Computed values

## GaPd2Sc [P4/mmm]
HSE12 results
lowest optical phonon at the zone centre (negative if imaginary): 93.03 cm⁻¹